The point defect Ni_{C} in 3C-SiC [F-43m] was studied in DD-RSH-CAM, where its nearest-neighbour Ni–C distance, charge state +2 equals 2.12 Å, its off-centre displacement of the Ni atom at charge +2 equals 1.38 Å, its nearest-neighbour Ni–Si distance, charge state +1 equals 2.10 Å, its off-centre displacement of the Ni atom at charge +1 equals 0.27 Å, its nearest-neighbour Ni–Si distance, charge state 0 equals 2.07 Å and its off-centre displacement of the Ni atom at charge 0 equals 0.34 Å.
the reaction MoCp(CO)2(NO)* → Mo(CO)2(NO)* + (Cp)* on Mo(110) precovered with 1.1 (Cp) per nm² (1.75 nm² cell) was studied in optB88-vdW//rev-vdW-DF2 (remark: the same calculation in rev-vdW-DF2 missed its lab check on clean surfaces' barriers; it may split as it lands; DFT didn't follow the whole path), where its transition-state energy relative to the adsorbed reactant equals 2.67 eV.
Within DD-r2SCAN, the point defect W_{i} in zincblende SiGe (an ordered alloy, net spin 1 μB at charge +1 and 0 μB at charge 0) (remark: other motions may carry the capture; such barriers missed their lab check, and real ones can be far lower) is found to have an activation barrier for capture of an electron at charge +1, Marcus model of 1.55 eV.
Within LDA, (Sc, Ta) co-doped rutile TiO2 with 2 Sc and 2 Ta on Ti sites in 8 formula units (lowest arrangement found, stress-free, space group Imma, the ideal rutile cell's axes a ≤ b, single domain at 0 K and fixed strain) (remark: the same calculation in r2SCAN+rVV10 missed its lab check; functionals disagree on whether it's polar; undoped rutile TiO2 comes out much too soft) is found to have an effective k value along c over ±1 MV/cm of 225, an induced polarization along c at 1 MV/cm of 19.81 μC/cm² and a stored energy density at 1 MV/cm along the c axis of 7.72 J/cm³.
a single gas-phase pair of neutral F and S atoms (lowest electronic state found, relative to the separate atoms) was studied in scalar-relativistic CCSD(T) (remark: not checked against measurements), where its interatomic potential energy U(r) at r = 0.8 Å equals 71.64 eV, its interatomic potential energy U(r) at r = 0.9 Å equals 37.70 eV, its interatomic potential energy U(r) at r = 1 Å equals 18.75 eV, its interatomic potential energy U(r) at r = 1.1 Å equals 8.141 eV, its interatomic potential energy U(r) at r = 1.2 Å equals 2.229 eV and its interatomic potential energy U(r) at r = 1.3 Å equals -0.986 eV.
Within LAK + defect scattering theory, Ti on Rh's site in Rh [Fm-3m] is found to have a dilute-limit defect resistivity per at.% of 2.72 μΩ cm per at.%.
Within PBEsol (partly with r2SCAN force constants) + T-matrix and Boltzmann transport, the point defect Co_{Ga} in rhombohedral ZnInGaO4 [R3m] (ordered model, neutral, 2 unpaired electrons, 1e20 defects/cm³) (remark: the same calculation in r2SCAN missed its lab check; leaves out scattering by the defect's spin or reorientation; the real, disordered material conducts heat much less well) is found to have an average phonon-defect scattering rate at 0.5 THz due to force-constant changes only of 0.0022 ns⁻¹, an average phonon-defect scattering rate at 1 THz due to force-constant changes only of 0.029 ns⁻¹, an average phonon-defect scattering rate at 1.5 THz due to force-constant changes only of 0.14 ns⁻¹, an average phonon-defect scattering rate at 2 THz due to force-constant changes only of 0.43 ns⁻¹, an average phonon-defect scattering rate at 3 THz due to force-constant changes only of 8.1 ns⁻¹ and an average phonon-defect scattering rate at 4 THz due to force-constant changes only of 8.0 ns⁻¹.
Within transition-state theory on r2SCAN+rVV10, the reaction MoCl5 → MoCl4* + Cl* at a full inhibitor layer of 1,2,4-triazole (bound by triazole → C2H3N3*; 2.7 per nm²) on clean W(110) surface (1.48 nm² cell, gas at 10 Pa) (remark: not checked against measurements; an unconfirmed saddle; the inhibitors move aside, over an unknown barrier; with estimated vibrations) is found to have a common logarithm of the rate coefficient for the reverse process (per second) at 400 °C of 10.5 and a log10 of the reactive sticking coefficient at 400 °C of 0.0.
Within transition-state theory on HSE06-D3(BJ)//r2SCAN+rVV10, tricarbonyl(trimethylenemethane)ruthenium adsorbed on a full inhibitor layer of 3-hexyne (bound by hexyne + H* → C6H11*; 2.8 per nm²), less one molecule per cell, on Cu2O(100) with 5.6 bridging OH/nm² (model of native copper oxide) (1.43 nm² cell) (remark: not checked against measurements; with estimated vibrations) is found to have an Arrhenius parameter E_a of molecular desorption at 250 °C of 0.79 eV, a log10 of the rate coefficient for molecular desorption in s⁻¹ at 150 °C of 8.2, a log10 of the rate coefficient for molecular desorption in s⁻¹ at 250 °C of 10.0 and a log10 of the rate coefficient for molecular desorption in s⁻¹ at 350 °C of 11.2.
a 2-atom Pd cluster on Ru(0001), with a full layer of H in fcc hollows (lowest form found, including any reaction with the surface) was studied in PBEsol (remark: the same calculation in r2SCAN+rVV10 missed its lab check; it reacts with the surface, and a lower structure may well be missing), where its average adatom–adatom binding energy per atom of the cluster, isolated-adatom reference (positive = attractive) equals 0.33 eV, its E/atom above the bulk metal equals 0.66 eV and its E_b/n relative to isolated gas-phase atoms (positive = bound) equals 3.78 eV.
Within transition-state theory with Eckart tunneling on r2SCAN-D4//ωB97X-D3(BJ), the gas-phase oxidative addition Rh(C2H4)Cp + CH3CH2I → Rh(C2H4)(C2H5)CpI (remark: the same calculation in ωB97M-V missed its lab check on rates; may be far slower at low pressure; backside and radical paths weren't searched) is found to have a log₁₀ of the second-order rate constant (cm³ molecule⁻¹ s⁻¹) in the infinite-pressure limit at 100 °C of -13.7, a log₁₀ of the second-order rate constant (cm³ molecule⁻¹ s⁻¹) in the infinite-pressure limit at 200 °C of -14.0, a log₁₀ of the second-order rate constant (cm³ molecule⁻¹ s⁻¹) in the infinite-pressure limit at 300 °C of -14.2 and a log₁₀ of the second-order rate constant (cm³ molecule⁻¹ s⁻¹) in the infinite-pressure limit at 400 °C of -14.3.
Within ωB97M-V/SMD//B3LYP-D4 with 12 explicit outer waters, the neutral complex [Cu(C2H4NO2)(H2O)] in water (T-shaped, singlet, ligand bound by 1 amine N and 1 carboxyl O; ligand, in any protonation state: glycinate) is found to have a net IAO charge on the outer-sphere waters of -0.10 e.